First-principles data

Crystal & Case & Method & Remark & Result \\
\hline
Sn cluster with 2 atoms on Rh(111) & energetically best arrangement flat on the substrate & DFT (PBEsol) & - & shortest Sn-Sn distance within the cluster 3.28 Å; shortest distance to a surface Rh atom 2.63 Å; net Bader charge on the cluster 1.00 e; net Hirshfeld spin moment on the cluster 0.0 μB; adhesion energy against the free cluster frozen in this shape (positive if bound) 7.91 eV \\
2-atom tin cluster supported on monolayer SnS2 in the 1T phase & most stable three-dimensional or standing geometry & r2SCAN+rVV10 & - & shortest Sn-Sn distance within the cluster 2.79 Å; shortest distance to a surface S atom 2.66 Å; net Bader charge on the cluster 0.82 e; net Hirshfeld spin moment on the cluster 1.8 μB; adhesion energy against the free cluster frozen in this shape (positive if bound) 1.10 eV \\
a 2-atom Sn cluster on a free monolayer of MoS2, with one top S in 16 missing & lowest flat-lying form & r2SCAN+rVV10 & the flat form isn't level & shortest Sn-Sn distance within the cluster 2.83 Å; shortest distance to a surface S atom 2.61 Å; net Bader charge on the cluster 0.90 e; net Hirshfeld spin moment on the cluster 0.0 μB; adhesion energy against the free cluster frozen in this shape (positive if bound) 3.71 eV \\
a 5-atom Sn cluster on bare ZrN(100) & lowest heaped or upright form & r2SCAN+rVV10 & - & shortest Sn-Sn distance within the cluster 2.82 Å; shortest distance to a surface N atom 2.26 Å; net Bader charge on the cluster -1.09 e; net Hirshfeld spin moment on the cluster 0.0 μB; adhesion energy against the free cluster frozen in this shape (positive if bound) 9.40 eV \\
Sn cluster with 5 atoms on Ag(111) & energetically best arrangement flat on the substrate & r2SCAN+rVV10 & - & shortest Sn-Sn distance within the cluster 2.95 Å; shortest distance to a surface Ag atom 2.82 Å; net Bader charge on the cluster 0.75 e; net Hirshfeld spin moment on the cluster 0.0 μB; adhesion energy against the free cluster frozen in this shape (positive if bound) 7.20 eV \\